Computed values

gaseous Zn(dmae)2, name: bis(2-dimethylaminoethoxo)zinc by PBE0-D3(BJ)//ωB97X-D3(BJ) (remark: not checked against measurements; the ion is at best metastable) => vertical detachment energy of the anion 0.66 eV
reaction Ru(acac)2(CO)2* → Ru(acac)2(CO)* + CO* on Ru(0001) precovered with 5.7 NH per nm², 1.59 nm² cell, acac: acetylacetonate by harmonic transition-state theory on optB88-vdW//rev-vdW-DF2 (remark: the same calculation in rev-vdW-DF2 missed its lab check on clean surfaces' barriers; may be too fast, as any rise to the separated fragments isn't counted) => log10 of the forward rate constant in s⁻¹ at 200 °C 11.3, log10 of the forward rate constant in s⁻¹ at 300 °C 11.5, log10 of the forward rate constant in s⁻¹ at 400 °C 11.6
Pca2_1 ZrO2 with 12.5 cat.% Y clustered on adjacent cation sites and compensating V_O on 3.12% of O sites, cell and ions relaxed to zero stress, Zr28Y4O62 cell, single-domain state, 1 along the long axis, 3 along P measured from the fluorite phase by r²SCAN+rVV10 (remark: not checked against measurements; the polar phase is strongly distorted) => elastic stiffness coefficient c44 (Voigt notation) 69 GPa, elastic stiffness coefficient c55 (Voigt notation) 62 GPa, elastic stiffness coefficient c66 (Voigt notation) 90 GPa
polar orthorhombic Hf0.5Zr0.5O2 (space group Pca2₁), (001)-oriented film at +2% biaxial strain, single Hf16Zr16O64 special quasirandom structure by r²SCAN+rVV10 => unit-cell volume per cation site 34.45 Å³, average polar anion displacement relative to the fluorite structure 0.264 Å, average in-plane normal stress, (σ1 + σ2)/2, tension positive 8.5 GPa
amorphous SiO2 with 4.1 OH per nm², carrying the product of O-H* + Ru(EtCp)(dmpd) → O-Ru(EtCp)* + Hdmpd, reaction Ru(EtCp)* + H2 → RuH* + EtCpH, 1.45 nm² surface unit cell, gas-phase pressure of 10 Pa by transition-state theory on ωB97M-V//r²SCAN+rVV10 (remark: not checked against measurements; a structure isn't fully relaxed; one patch of a glass that a learned potential made; the precursor's own reaction is doubtful; the reference surface isn't in its lowest form; the reference surface relaxed to a lower form; the slab has a lower form; with estimated vibrations) => Arrhenius activation energy of the gaseous product's desorption step, 250 °C 3.22 eV, log10(k_des/s⁻¹) of the gaseous product at 250 °C -11.7
clean Mo(110), full inhibitor layer of butylamine (bound by BuNH2 → C4H10N* + ½ H2), lateral cell area 1.54 nm², 5.9 molecules per square nanometre by rev-vdW-DF2//r²SCAN+rVV10 (remark: r2SCAN+rVV10 missed its lab check on layers' densities and losses) => average reaction energy per molecule -1.46 eV, re-adsorption reaction energy of the least strongly bound molecule -1.16 eV
unimolecular decomposition ZnClBr⁻ → Cl⁻ + ZnBr in vacuum by ωB97M-V//ωB97X-D3(BJ) (remark: not checked against measurements) => energy change on dissociation at 0 K 1.94 eV
polar orthorhombic HfO2 with Sn substituting for 6.25% of the cations, (001) film with εxx = εyy = -2% in the film plane, one quasirandom Hf30Sn2O64 supercell, monodomain, index 1 for the long axis, index 3 for the polarization direction relative to fluorite by DFT (LDA) (remark: not checked against measurements) => piezoelectric stress coefficient e33 -1.00 C m⁻², piezoelectric stress coefficient e31 -0.90 C m⁻², piezoelectric stress coefficient e32 -1.42 C m⁻², piezoelectric stress coefficient e15 -0.02 C m⁻², piezoelectric stress coefficient e24 0.78 C m⁻²
P-doped amorphous SiO2 (PSG) with eight Si atoms for every P atom (simulation cell Si32P4O74), reaction Si-O + NH3 → Si-NH2 + H-O of one molecule with one Si-O bond, at one 1.63 Å bond picked for a low transition state and for a low product, with the attacked Si bonded to 4 O, and the leaving O to 1 P and 1 Si at an angle of 155° to the bond by r²SCAN on r²SCAN+rVV10 geometries (remark: barely checked against measurements; the glass is a bond-switching model; probably about 0.2 eV too low, to judge by coupled cluster on molecules; a higher saddle may lie on the way) => ETS (vs. free gas + empty glass) 0.59 eV, E_act with respect to the molecule's most favorable state next to the bond 1.08 eV
hexagonal molybdenum monocarbide (P-6m2), copper substitutional on carbon, chemical potentials bounded by the elemental phases or spontaneous vacancy formation, competing compounds not considered by DFT-r2SCAN (remark: not checked against measurements) => solution energy of Cu under Mo-rich conditions, relative to bulk Cu 5.22 eV, solution energy of Cu under C-rich conditions, relative to bulk Cu 5.65 eV
an extra K atom in borophosphosilicate glass with three B and two P to 14 Si, Fermi level at mid-gap by PBEsol on r²SCAN geometries (remark: not checked against measurements; the glass is a bond-switching model) => preferred charge state 1 e
wurtzite-type Al0.67Sc0.33N with magnesium substituted on 8.33% and silicon on 8.33% of the cation sites, zero pressure, one Al24Sc16Si4Mg4N48 SQS, single-domain state by DFT (LDA) (remark: the same calculation in r2SCAN+rVV10 missed its lab check) => piezoelectric coefficient d33 46.6 pm/V, piezoelectric coefficient d31 -16.1 pm/V, piezoelectric coefficient d15 -2.7 pm/V, effective d33,f of a film clamped by its substrate, along c 19.17 pm/V
adsorbed Mo(NH3)Br3 on β-phase Mo2N(001) with a mixed Mo–N termination by r²SCAN+rVV10//rev-vdW-DF2 (remark: the same calculation in rev-vdW-DF2 missed its lab check; may include the slab's own magnetism; some starts fell apart, so it may be short-lived) => formation energy referenced to solid Mo and gas-phase HBr, NH3 and H2 -6.42 eV
OH-terminated amorphous Ta2O5 (4.7 OH nm⁻²), tetrakis(dimethylamido)hafnium adsorbed on a full inhibitor layer of butanethiol (bound by BuSH + OH* → C4H9S* + H2O; 3.1 per nm²), in-plane cell area 1.27 nm² by transition-state theory on r²SCAN+rVV10 (remark: not checked against measurements; one patch of a glass that a learned potential made; the slab has a lower form; with estimated vibrations) => Arrhenius activation energy for molecular desorption (250 °C) 1.28 eV, log10(A_des / s⁻¹) for molecular desorption at 250 °C 23.7, log10 of the rate constant for non-dissociative desorption in s⁻¹ at 150 °C 8.5, log10 of the rate constant for non-dissociative desorption in s⁻¹ at 250 °C 11.4
R-type (parallel) bilayer InSe with the stacking sequence AbbA BccB, atomic planes listed from the bottom, A/B/C for anions and a/b/c for cations by r²SCAN+rVV10 (remark: not checked against measurements) => electrostatic potential step Δφ across the slab (vacuum above minus below) -1.1 mV, difference in mean electrostatic potential at the atomic sites (upper layer minus lower) -1.7 mV, interlayer electron transfer (bottom to top) 0.32 ×10¹² cm⁻²
H-covered InP(001), 2×2 reconstructed, reaction InCH3(g) + H* → InH(CH3)* (insertion in a surface bond) at a surface P atom, one H per dimer, 1.39 nm² cell by RPBE//r²SCAN+rVV10 (remark: not checked against measurements) => pre-reaction adsorption energy, negative when bound -0.01 eV, E(product) − E(separated reactants) -0.38 eV
reaction OH* → H* + O* on Sc/Si-terminated ScSi(010) (axes c < a < b) by harmonic transition-state theory on optB88-vdW//rev-vdW-DF2 (remark: the same calculation in rev-vdW-DF2 missed its lab check on barriers; the program warned about an electronic state) => log10 of the forward rate constant in s⁻¹ at 200 °C 2.0, log10 of the forward rate constant in s⁻¹ at 300 °C 3.9, log10 of the forward rate constant in s⁻¹ at 400 °C 5.3, log₁₀(k_−1/s⁻¹), reverse step, per site with θ = 1 for each reacting adsorbate, T = 300 °C 1.0
wurtzite-type GaN with lithium substituted on 2.08% and silicon on 4.17% of the cation sites, zero pressure, one Ga45Si2LiN48 SQS, single-domain state by DFT-PBEsol (remark: not checked against measurements) => piezoelectric stress coefficient e33 0.76 C m⁻², piezoelectric stress coefficient e31 -0.43 C m⁻², piezoelectric stress coefficient e15 -0.30 C m⁻², clamped-film piezoelectric coefficient e31,f -0.62 C m⁻²
PtAl2 (Fm-3m), N trapped at a vacancy of Pt, N next to 4 Al by DFT-r2SCAN (remark: not checked against measurements; a lower, broken-up form of the interstitial isn't counted) => binding energy of interstitial nitrogen to the vacancy excluding ZPE (positive for attraction) 2.73 eV, interstitial N–vacancy binding energy including zero-point energy (positive = attractive) 2.73 eV
clean W(110), reaction SiH2(NEt2)2 → SiH(NEt2)2* + H* (SiH2(NEt2)2 = bis(diethylamino)silane) at a full inhibitor layer of butanethiol (bound by BuSH → C4H9* + S* + ½ H2; 2.7 per nm²), in-plane cell area 1.48 nm² by rev-vdW-DF2//r²SCAN+rVV10 (remark: not checked against measurements; the inhibitors move aside, over an unknown barrier; the top may be a constrained point on the way into the layer) => transition-state energy relative to the separated reactants 0.40 eV, change in transition-state energy due to the inhibitor (inhibited − uninhibited, most favorable site on each) 3.81 eV
MgO (Fm-3m), As on Mg's site, charge +3, no free-carrier scattering, 1e20 defects/cm³ by PBEsol (partly with r²SCAN force constants) + T-matrix and Boltzmann transport (remark: the same calculation in r2SCAN missed its lab check on dopants that give free carriers; the defect's scattering is probably a little low) => LTC at 300 K with the defect modelled solely by changes in interatomic force constants 43.0 W m⁻¹ K⁻¹
sp²-bonded amorphous phase of BN, one He atom, in the ring of 6 B and 6 N forming one cell's limiting constriction, whose centre lies 1.81 Å from the nearest atom of the undistorted network, shortest contact 2.02 Å for He···N by r²SCAN+rVV10 (remark: not checked against measurements; the glass is a bond-switching model) => percolation barrier for permeation through the glass, measured from the free gas 1.61 eV, percolation barrier for diffusion through the glass, measured from the deepest site 1.66 eV, zero-point energy correction to the permeation barrier 0.10 eV
gas-phase reaction Ni(CO)3(SMe2) → Ni(CO)2(SMe2) + CO by a collision-limit estimate on ωB97M-V//PBE0-D3(BJ) (remark: not checked against measurements; unsure, as CCSD(T) disagrees) => maximum possible log10 k∞ at 200 °C, k∞ in s⁻¹ 7.6, maximum possible log10 k∞ at 300 °C, k∞ in s⁻¹ 9.4, maximum possible log10 k∞ at 400 °C, k∞ in s⁻¹ 10.7
AlSb (F-43m), interstitial Cr by DD-RSH-CAM (remark: a lower state may be missing; the guest may have taken a host atom's site; spin-orbit coupling matters here, and is left out; a less sure level; may be too deep; less sure for a partly filled d or f shell; a charge may not be stable; this method missed its lab check) => transition level ε(0/−) measured from the VBM 1.75 eV, transition level ε(0/−) measured down from the CBM 0.04 eV
bare, unpassivated (110) RuAl, F atom (bonded to Al and Ru of the surface) of reacted MoF6 (split into F5Mo (on Al and Ru) and F (on Al and Ru)), adsorbed at an areal density of 1.00/nm² by r²SCAN ΔSCF on r²SCAN+rVV10 geometries (remark: not checked against measurements; other products may be lower) => F 1s XPS chemical shift referenced to F bonded to Mo in the free MoF6 molecule after addition of the adsorbate-free surface's work function -4.17 eV, initial-state part of BE(F 1s) + Φ(adsorbate-free surface) − BE(1s of Mo-bonded F in MoF6 gas) -1.62 eV, F 1s final-state shift (screening part only) vs. Mo-bonded F in MoF6(g), after adding the adsorbate-free surface work function -2.55 eV
fluorine substituting for oxygen in amorphous indium gallium zinc oxide (In:Ga:Zn = 1:2:1), O site, original bond lengths Ga–O 1.88 Å, Zn–O 2.03 and 2.12 Å, In–O 2.32 Å by DD-PBE0 (remark: a learned potential made the glass; not checked against measurements; one site in one model; includes a lasting rearrangement of the glass) => transition level ε(+/−) measured down from the CBM -0.05 eV
gas-phase electron-impact dissociative ionization WO2I2 + e⁻ → I⁺ + WO2I + 2e⁻ by PBE0-D3(BJ)//ωB97X-D3(BJ) (remark: not checked against measurements; includes a large, rough spin-orbit shift) => thermodynamic energy threshold E_thr at 0 K 13.65 eV
pristine (100) surface of TiC, reaction SiMe3(NMe2) → SiMe3* + NMe2* (SiMe3(NMe2) = (dimethylamino)trimethylsilane), in-plane cell area 1.21 nm² by r²SCAN+rVV10 => dTS(Si–N) of the bond cleaved in the reaction 2.00 Å, lower bound on the magnitude of the imaginary vibrational frequency at the transition state 121 cm^-1, zero-point energy correction to the transition-state energy relative to the separated reactants 0.08 eV
Ga/1H-MoSe2 free-standing monolayer with one Se2 double vacancy, both Se atoms of a column removed (one Ga atom), TS for passing through the sheet by r²SCAN+rVV10 => absolute out-of-plane displacement from the sheet mid-plane 0.00 Å, net Bader charge of Ga -0.12 e, m_Hirshfeld(Ga) 0.01 μB, M_tot 1 μB, shortest Ga–Mo distance d_min 2.31 Å, structural deformation energy of the sheet 3.64 eV
Si0.5Ge0.5(100) with 6.5 O atoms per nm² adsorbed onto its 2×1 phase of doubly Cl-occupied dimers (one Cl on each atom), reaction O(g) → O(surface), 1.23 nm² slab cell by r²SCAN+rVV10 (remark: this method missed its lab check on metals; a rebuilt layer, which a real surface needn't reach; one random arrangement of the alloy) => ΔEr averaged over coverage from 0 to this value -6.75 eV
cubic boron arsenide (F-43m), Se substituting for As at the (111) coherent twin boundary, rotation twin, q = +1 by HSE06 on r²SCAN geometries (VASP) (remark: not checked against measurements; uncertain by about 0.005 eV from the potential step across the fault) => dopant segregation energy at the site closest to the fault plane, taken from the side of the polar fault with the lower dopant energy, negative values meaning segregation is favored 0.022 eV, minimum segregation energy over sites near the planar fault, for the side of the polar fault on which the defect has the lower energy, negative if bound to the fault -0.003 eV
reaction TiI4(g) + 4 SiH2Cl2(g) → TiSi2(s) + 2 SiI2(g) + 8 HCl(g) by CCSD(T) with measured sublimation enthalpies and rev-vdW-DF2's formation energy of the solid => enthalpy of reaction at 298 K 8.36 eV